Simulation summary

According to PBE0-D3(BJ)//ωB97X-D3(BJ), the gas-phase dissociative electron attachment e⁻ + TeEtF → TeF⁻ + C2H5 (remark: not checked against measurements) has a thermodynamic energy threshold E_thr at 0 K of 0.12 eV.
At the HSE06-D3(BJ)//r²SCAN+rVV10 level, the etch step (*O)2Si(OH)2 + H2O(g) → (*O)Si(OH)3 + *OH (H2O breaking the Si-O back bond) on OH-terminated a-SiO₂, 4.1 OH/nm² (initial Si site coordination: 4 O at 1.60/1.63/1.64/1.64 Å, A_cell = 1.45 nm²) (remark: not checked against measurements; one patch of a glass that a learned potential made; one site of one small amorphous model; the surface is metastable, as it has a lower form) shows a pre-reaction adsorption energy, negative for a bound state of -0.55 eV.